Calculated properties

* protonolysis reaction NiCl2(g) + HBr(g) → NiBrCl(g) + HCl(g): ωB97X-D3(BJ) Ni-Br distance (new bond in the first product) 2.20 Å, Ni-Br Mayer bond order (new bond in the first product) 1.19, Hirshfeld charge on the Ni in the first product 0.38 e, H-Cl distance (new bond in the second product) 1.28 Å, H-Cl Mayer bond order (new bond in the second product) 0.99